Calculated properties

r2SCAN+rVV10 predicts that bixbyite-type In2O3(111) with 10.1 HCl per nm² adsorbed on the clean surface (1.78 nm^2 surface supercell) (remark: a rebuilt layer, which a real surface needn't reach) has a number of cleaved back bonds in the supercell of 15.
r2SCAN+rVV10 gives (10-10)-oriented β-phase Si3N4 with 3 Br in place of each of 4.5 N atoms per nm² of its originally bare surface (1.32 nm^2 surface supercell) (remark: a rebuilt layer, which a real surface needn't reach) a number of cleaved back bonds in the supercell of 18.
r2SCAN+rVV10 predicts that GaN(0001) with 3 F per 4 outermost Ga atoms, after adsorbing 1.0 HF per nm² (1.05 nm^2 surface supercell) (remark: the polar slab has an unscreened field) has a number of cleaved back bonds in the supercell of 0.
r2SCAN+rVV10 predicts that N/Si(100), coverage 6.8 N nm⁻², adsorbed on the clean p(2×2) buckled-dimer reconstruction (1.18 nm^2 surface supercell) (remark: a rebuilt layer, which a real surface needn't reach) has a number of cleaved back bonds in the supercell of 18.
r2SCAN+rVV10 gives initially bare ZrN(100), after replacing 4.8 N per nm² by 2 O each (0.84 nm² cell) (remark: a rebuilt layer, which a real surface needn't reach) a number of cleaved back bonds in the supercell of 3.
r2SCAN+rVV10 predicts that the 4H-SiC(000-1) surface with every top C atom bearing one H, once 2.0 HCl/nm² have been adsorbed (0.98 nm^2 surface supercell) (remark: a rebuilt layer, which a real surface needn't reach; on the hexagonally stacked one of this polytype's two terraces) has a number of cleaved back bonds in the supercell of 2.